According to PET-OMat-S (machine-learned potential), La2AlSi (Amm2) has a volume of 27 Å³/atom.